Calculated properties

formula & symmetry & system & method & remark & E_rel (reference: P-3m1 ordering, 29% unlike pairs) [meV per atom] \\
\hline
Bi2Pb2S5 & P3m1 & 21% unlike-species pairs, P3m1 ordering & SOGGA & doubtful: it includes the strain energy of another functional's geometry & 62.83 \\
Sn2As2Se5 & P3m1 & - & DFT (LDA) & doubtful: it includes the strain energy of another functional's geometry & 1.966 \\